Computed values

PET-OMat-S (machine-learned potential) gives VNi₂Ga (P4/mmm) a formation energy of -0.26 eV per atom.
DFT-HSE06 gives a neutral Al vacancy (site 3 of 3) in Sr2Zn3InAl4 (P-4m2) (30-atom cell) a density of states within about 0.4 eV of the Fermi level of 0.321 states/eV per atom.
AM05 predicts that the (0001) facet of PdAu₃ (P6₃/mmc) (film thickness 9.4 Å) (remark: doubtful) has a density of states within about 0.2 eV of the Fermi level of 0.366 states/eV per atom.
rVV10 gives NbWS₂Se₂ (C2/m) a lowest optical phonon at the zone centre (negative if imaginary) of 17.54 cm⁻¹.